Computed values

- Ga6PAs5 (Cm), -3% biaxial strain in the (010) plane: DFT (PBEsol) strain-induced change in total energy 20.71 meV/atom, average in-plane normal stress (+ tensile, − compressive) -4.977 GPa
- tetragonal MoTlOF2 (P4/mmm, tetragonal), ordered Pmmm structure: PET-OMat-S (machine-learned potential) total energy with respect to the P4/mmm-ordered phase 0.183 meV/atom
- monoclinic ZrSeTe (C2/m, monoclinic), -1.6% uniaxial strain parallel to [010]: r2SCAN+D3(BJ) density of states within about 0.2 eV of the Fermi energy 0.115 states/eV per atom, strain-induced change in total energy 1.981 meV/atom, applied uniaxial stress (σ > 0 for tension) -1.341 GPa
- trigonal TiZr3SSe7 (P3m1, trigonal): PET-OMat-S (machine-learned potential) (remark: doubtful: it includes the strain energy of another functional's geometry) formation enthalpy -1.30 eV per atom
- hexagonal NaGeP (P6_3mc, hexagonal): DFT (r2SCAN) a-axis length 3.642 Å, unit cell dimension c 11.23 Å, calculated density 3.260 g/cm^3, mean nearest-neighbour distance 2.595 Å
- tetragonal Ag2Co3 (I4/mmm, tetragonal): MVS density of states within about 0.2 eV of the Fermi energy 1.038 states/eV per atom, spin polarisation of the electronic states near the Fermi level -77.31 %, maximum atom-resolved spin moment 1.931 μB
- tetragonal strontium orthogermanate (Sr2GeO4) (I4/mmm, tetragonal): DFT (r2SCAN) compression modulus 133 GPa
- tetragonal ScSbTe (P4/nmm, tetragonal): PET-OMAD-S (machine-learned potential) mean atomic volume 24.5 Å³/atom
- tetragonal Mg2Cd3S4Se (I-4m2, tetragonal), at the lattice parameters of Mg2Zn3S4Se: PET-OMat-S (machine-learned potential) C44 16.78 GPa, Hill-averaged Poisson ratio 0.449, aggregate compressional wave velocity V_P 4.976 km s⁻¹, shear sound speed (polycrystalline) 1.514 km s⁻¹, θ_D^el 183.3 K
- monoclinic TaTiPt10 (C2/m, monoclinic): EAM (force field) G_Hill 45.57 GPa, Hill-averaged Young's modulus 128.3 GPa, Hill-averaged Poisson ratio 0.408, aggregate compressional wave velocity V_P 3.882 km s⁻¹, shear sound speed (polycrystalline) 1.528 km s⁻¹, θ_D^el 207.0 K
- tetragonal ScBiS (P4/nmm, tetragonal): DFT (PBEsol) (remark: without LO-TO splitting) maximum zone-center phonon frequency (no LO-TO splitting) 309 cm⁻¹
- CuRuNb2 (P4/mmm): DFT (r2SCAN) (remark: doubtful) unit cell dimension c 17.44 Å
- orthorhombic Al2NP (Pmn2_1, orthorhombic): sX-LDA (remark: doubtful) CBM effective mass 0.37 mₑ
- rhombohedral manganese ditelluride (MnTe2) (R-3m, rhombohedral), -2.4% isotropic strain within the (0001) plane: hybrid DFT (HSE06) density of states within about 0.2 eV of the Fermi energy 0.318 states/eV per atom, spin polarisation of the electronic states near the Fermi level 67.18 %, maximum atom-resolved spin moment 3.838 μB; vs measured: unstrained MnTe2 (pyrite, Pa-3): ordered moment = 5 μB (for Mn)
- tetragonal Co5Al (P4/mmm, tetragonal): hybrid DFT (HSE06) density of states within about 0.2 eV of the Fermi energy 0.326 states/eV per atom, spin polarisation of the electronic states near the Fermi level -36.73 %, maximum atom-resolved spin moment 1.990 μB
- tetragonal SrRh2SiGe (P4/nmm, tetragonal): SCAN (remark: doubtful) density of states within about 0.2 eV of the Fermi energy 0.507 states/eV per atom
- tetragonal Au3Pt4Si (P4/mmm, tetragonal), at p = 9 GPa: WC density of states within about 0.2 eV of the Fermi energy 0.503 states/eV per atom
- orthorhombic Ir3Co4 (Immm, orthorhombic), at p = 3 GPa: DFT (PBEsol) maximum first-shell Co–neighbour separation r_max 2.599 Å, change in cell volume -0.984 %
- V2Rh3Pt (Cmmm), +4.5% shear strain between [010] and [001]: AM05 calculated band gap 0.00 eV
- orthorhombic Hf5In (Cmmm, orthorhombic): MS-PBEl mean atomic volume 21.6 Å³/atom
- CTe2 (Pbcn), at 0.5 GPa: HSE06+D3 maximum first-shell C–neighbour separation r_max 1.895 Å, change in cell volume -10.09 %
- tetragonal carbon diselenide (CSe2) (P4_2/mnm, tetragonal), at a pressure of 2 GPa, P41212 starting geometry: r2SCAN+rVV10 (remark: doubtful: it includes the strain energy of another functional's geometry) enthalpy difference with respect to the P42/mnm structure -5.25 meV/atom
- K4Ge4As2SbP (Cm): PET-OMat-S (machine-learned potential) lowest optical phonon frequency at Γ (imaginary shown as negative) 38.91 cm⁻¹
- monoclinic Sr2ScNbO6 (C2/m, monoclinic): DFT (PBEsol) mean atomic volume 13.0 Å³/atom